Simulation summary

| Crystal | Space group | Case | Functional | Result |
|---|---|---|---|---|
| ZrNiAg2 | P4/nmm | - | r2SCAN meta-GGA | theoretical Eg 0.00 eV |
| CoNiNa2O4 | Imma | - | r2SCAN meta-GGA | theoretical Eg 0.00 eV |
| V4ZrCu12Se16 | I-43m | double counting: fixed, bands: r2scan, kelvin: 600 | r²SCAN+DMFT at 600 K with a fixed double counting | spectral weight on magnetic ions normalised to the total at the poorer edge of the DMFT energy gap, assigned 0 if there is no gap or a broad band sets it 0.00 % |
| MnTi3 | Fm-3m | - | r2SCAN meta-GGA | crystal density 4.99 g cm⁻³; energy above the lowest-energy combination of other phases -2 meV per atom; cohesive energy per atom 4.38 eV atom⁻¹; electronic DOS g(EF) 0.93 per eV per atom |
| YCr2Se4 | I41/amd | - | r2SCAN meta-GGA | magnetic moment 1.00 μ_B/atom |
| fluorite-type platinum dialuminide | - | (111) surface plane | r2SCAN meta-GGA | specific surface energy 1.29 J m-2 |
| Fe4Ge3 | P-3m1 | - | r2SCAN meta-GGA | largest site-resolved magnetic moment 2.86 μ_B; magnetisation μ0M 0.00 T; magnitude of the spin polarisation P at the Fermi energy 0.00 %; energy by which FM order is favored over the best competing order -29 meV per magnetic atom |
| Fe2Mn2Cr2Si5 | Ibam | double counting: fixed, kelvin: 600 | PBEsol+DMFT at 600 K with a fixed double counting, paramagnetic | paramagnetic DMFT band gap 0.0 eV; correlation-induced mass enhancement calculated with DMFT 1.79; DMFT Sommerfeld coefficient Cel/T per formula unit 63.6 mJ/(mol K²); maximum single-axis long-lived local moment of the paramagnetic phase from DMFT 0.80 μ_B; max. local √⟨m_z²⟩ (DMFT) 2.09 μ_B |
| Ag2InGe | Pmma | - | r2SCAN meta-GGA | crystal density 8.35 g cm⁻³; energy above the lowest-energy combination of other phases 40 meV per atom; cohesive energy per atom 3.01 eV atom⁻¹; electronic DOS g(EF) 0.22 per eV per atom |
| Ba4IrO7 | C2 | - | r2SCAN meta-GGA | cell volume per atom 17.1 Å³ per atom |
| ordered BeTe0.5Se0.5 | Pmm2 | - | r²SCAN+rVV10 | crystal density 4.74 g cm⁻³; energy above the lowest-energy combination of other phases 36 meV per atom; cohesive energy per atom 3.91 eV atom⁻¹ |
| SnZrNiO6 | Pca2_1 | - | r²SCAN+U+rVV10 | magnetic moment 0.00 μ_B/atom |
| NiCo2 | Pnma | - | r2SCAN meta-GGA | crystal density 9.22 g cm⁻³; energy above the lowest-energy combination of other phases 11 meV per atom; cohesive energy per atom 4.71 eV atom⁻¹; electronic DOS g(EF) 0.68 per eV per atom |
| RuNbO5 | C2 | - | r²SCAN+rVV10 | largest site-resolved magnetic moment 1.17 μ_B; magnetisation μ0M 0.00 T; energy by which FM order is favored over the best competing order -200 meV per magnetic atom |
| Nb33B6N14 | P321 | (01-11) surface plane | DFT (PBEsol) | specific surface energy 3.04 J m-2 |
| Cu4Ru2Si | C2/m | - | r2SCAN meta-GGA | magnetic moment 0.00 μ_B/atom |